crystal & system & functional & remark & initial-state O 1s binding-energy shift from the perfect crystal (one atom 4.4 Å from the defect's centre) [eV] & initial-state O 1s binding-energy shift from the perfect crystal (one atom 5.1 Å from the defect's centre) [eV] \\
\hline
m-hafnium oxide & Sn$_{\mathrm{Hf}}$-Sn$_{\mathrm{Hf}}$ pair, charge -2 & r²SCAN & such values missed their lab check & -0.77 & -0.58 \\